DFT results

r2SCAN ΔSCF predicts that a Zn atom (with a share of the trapped electrons; neighbours O at 2.01, 2.07 and 2.09 Å; nearest metal Zn at 2.61 Å; 1.6 Å from the defect) at an O vacancy (charge 0; the missing O was bonded to 4 Zn; nearest metals Zn at 1.6 Å, Zn at 1.7 Å, Zn at 1.8 Å, Zn at 2.0 Å and Zn at 3.4 Å) in amorphous In-Zn oxide (In:Zn = 1:5) (remark: not checked against measurements; a learned potential made the glass) has a core-level Zn 2p binding-energy shift (relative to its element's mean in the defect-free film) of 0.24 eV.

r2SCAN ΔSCF gives the metal atom (of those within 4 Å) whose 1s level changes most at interstitial H (charge +1) in amorphous phase of In-Ga-Zn-O with 1:1:2 cation stoichiometry (remark: not checked against measurements; a learned potential made the glass; without the cell's charged background, about 0.2 eV higher per unit of positive charge; some sites include a lasting rearrangement of the glass) a core-level Zn 2p binding-energy shift (relative to its element's mean in the defect-free film, mean over 17 sites where that is Zn) of 0.21 eV, a core-level Zn 2p binding-energy shift (relative to its element's mean in the defect-free film, lowest of 17 sites where that is Zn) of -0.28 eV and a core-level Zn 2p binding-energy shift (relative to its element's mean in the defect-free film, highest of 17 sites where that is Zn) of 0.59 eV.

LAK ΔSCF on r2SCAN geometries gives a Zn atom (neighbours O at 1.90, 1.90 and 1.96 Å; nearest metal Zn at 2.95 Å; 2.38 Å from the defect) at an O vacancy (charge +2; the missing O was bonded to 2 In and 1 Zn; nearest metals In at 2.1 Å, Zn at 2.4 Å, In at 3.0 Å, Zn at 3.0 Å and In at 3.2 Å) in amorphous In-Zn oxide (In:Zn = 2:1) (remark: not checked against measurements; a learned potential made the glass; includes a lasting rearrangement of the glass; without the cell's charged background, about 0.2 eV higher per unit of positive charge) a core-level Zn 2p binding-energy shift (relative to its element's mean in the defect-free film) of 0.60 eV.

r2SCAN ΔSCF predicts that a Zn atom (with a share of the trapped electrons; neighbours O at 1.95, 2.00 and 2.15 Å; nearest metal In at 2.72 Å; 1.75 Å from the defect) at an O vacancy (charge 0; the missing O was bonded to 2 In and 2 Zn; nearest metals In at 1.5 Å, Zn at 1.8 Å, Zn at 2.2 Å, Ga at 3.0 Å and In at 3.1 Å) in amorphous phase of In-Ga-Zn-O with 1:1:4 cation stoichiometry (remark: not checked against measurements; a learned potential made the glass) has a core-level Zn 2p binding-energy shift (relative to its element's mean in the defect-free film) of 0.26 eV.

r2SCAN ΔSCF predicts that a Zn atom (neighbours O at 1.94, 1.97, 2.02 and 2.08 Å; nearest metal In at 3.00 Å; 2.35 Å from the defect) at an O vacancy (charge +2; the missing O was bonded to 1 Ga and 3 Zn; nearest metals Zn at 2.4 Å, Zn at 2.5 Å, Zn at 2.6 Å, Ga at 2.7 Å and In at 3.1 Å) in amorphous phase of In-Ga-Zn-O with 3:2:1 cation stoichiometry (remark: not checked against measurements; a learned potential made the glass; without the cell's charged background, about 0.2 eV higher per unit of positive charge) has a core-level Zn 2p binding-energy shift (relative to its element's mean in the defect-free film) of 0.24 eV.

LAK ΔSCF on r2SCAN geometries predicts that a Zn atom (with a share of the trapped electrons; neighbours O at 1.96, 1.99 and 2.00 Å; nearest metal Zn at 2.72 Å; 3.24 Å from the defect) at an O vacancy holding one H (charge -1; as H on metal; the missing O was bonded to 2 In and 2 Zn; nearest metals Zn at 1.9 Å, In at 2.1 Å, In at 2.3 Å, Zn at 2.7 Å and Zn at 3.2 Å) in In-Zn-O in the amorphous phase (In:Zn at. ratio 1:2) (remark: not checked against measurements; a learned potential made the glass; it may ionize in a larger cell; metals trap two of the electrons, and in HSE06 such forms are almost never as stable as charge +1; without the cell's charged background, about 0.2 eV higher per unit of positive charge) has a core-level Zn 2p binding-energy shift (relative to its element's mean in the defect-free film) of -0.58 eV.

HSE06 ΔSCF on r2SCAN geometries predicts that a Zn atom (neighbours O at 1.98, 1.99 and 2.08 Å; H at 1.62 Å; nearest metal Zn at 2.73 Å; 1.62 Å from the defect) at an O vacancy holding two H (charge 0; as two H on metals; the missing O was bonded to 2 In and 2 Zn; nearest metals Zn at 2.0 Å, In at 2.1 Å, Zn at 2.5 Å, In at 2.7 Å and In at 3.4 Å) in In-Zn-O in the amorphous phase (In:Zn at. ratio 1:1) (remark: not checked against measurements; a learned potential made the glass; the structure isn't a minimum in HSE06) has a core-level Zn 2p binding-energy shift (relative to its element's mean in the defect-free film) of 0.11 eV.

LAK ΔSCF on r2SCAN geometries predicts that a Zn atom (neighbours O at 2.03 and 2.11 Å; H at 1.58 Å; nearest metal Zn at 2.48 Å; 1.58 Å from the defect) at an O vacancy with one H 2.6 Å away (charge -1; as H on metal; the missing O was bonded to 1 Ga and 3 Zn; the metals nearest to the vacant site are Ga at 1.5 Å, Zn at 1.7 Å, Zn at 1.8 Å, Zn at 3.0 Å and Ga at 3.3 Å) in amorphous phase of In-Ga-Zn-O with 1:3:2 cation stoichiometry (remark: not checked against measurements; a learned potential made the glass; metals trap two of the electrons, and in HSE06 such forms are almost never as stable as charge +1; without the cell's charged background, about 0.2 eV higher per unit of positive charge) has a core-level Zn 2p binding-energy shift (relative to its element's mean in the defect-free film) of 0.38 eV.

HSE06 ΔSCF on r2SCAN geometries gives a Zn atom (with a share of the trapped electrons; neighbours O at 1.94, 2.04 and 2.06 Å; nearest metal Zn at 2.44 Å; 4.71 Å from the defect) at interstitial H (charge -1; as a hydroxyl; nearest metals Zn at 2.6 Å, In at 2.6 Å, In at 2.9 Å, In at 2.9 Å and In at 3.0 Å) in amorphous phase of In-Ga-Zn-O with 2:1:2 cation stoichiometry (remark: not checked against measurements; a learned potential made the glass; it may ionize in a larger cell; metals trap two of the electrons, and in HSE06 such forms are almost never as stable as charge +1; without the cell's charged background, about 0.2 eV higher per unit of positive charge) a core-level Zn 2p binding-energy shift (relative to its element's mean in the defect-free film) of -0.73 eV.

r2SCAN ΔSCF gives a Zn atom (neighbours O at 1.85, 1.92 and 1.95 Å; nearest metal Ga at 2.64 Å; 2.34 Å from the defect) at an O vacancy (charge +2; the missing O was bonded to 1 Ga and 3 Zn; nearest metals Ga at 2.1 Å, Zn at 2.2 Å, Zn at 2.3 Å, Zn at 2.4 Å and Zn at 3.7 Å) in Ga-Zn-O in the amorphous phase (Ga:Zn at. ratio 1:1) (remark: not checked against measurements; a learned potential made the glass; without the cell's charged background, about 0.2 eV higher per unit of positive charge) a core-level Zn 2p binding-energy shift (relative to its element's mean in the defect-free film) of 1.33 eV.

r2SCAN ΔSCF on HSE06 geometries predicts that a Zn atom (bonded to 4 O at 1.86 to 2.02 Å; 2.0 Å from the defect's centre; 1.9 Å into the amorphous In3GaZn2O8 from the interface) at N on O's site with added H (charge +5; spin moment 1 μB; 1.8 Å into the amorphous In3GaZn2O8 from the interface) in a stack of bilayer of a-HfO2 on top of a-In3GaZn2O8 (remark: atoms' shifts narrowly missed their lab check; one small model of the interface; the mean of any spin-split line; includes a wider rearrangement of the stack; atoms move off their sites) has a core-level Zn 2p binding-energy shift (relative to the mean line inside the amorphous In3GaZn2O8 without the defect) of 0.94 eV.

r2SCAN ΔSCF gives a Zn atom (neighbours O at 1.90, 1.91 and 1.98 Å; nearest metal Zn at 3.03 Å; 3.19 Å from the defect) at interstitial H (charge +1; as a hydroxyl; nearest metals Zn at 2.5 Å, Zn at 2.6 Å, Zn at 2.6 Å, Zn at 2.7 Å and Zn at 2.7 Å) in Ga-Zn-O in the amorphous phase (Ga:Zn at. ratio 1:5) (remark: not checked against measurements; a learned potential made the glass; includes a lasting rearrangement of the glass; without the cell's charged background, about 0.2 eV higher per unit of positive charge) a core-level Zn 2p binding-energy shift (relative to its element's mean in the defect-free film) of 0.75 eV.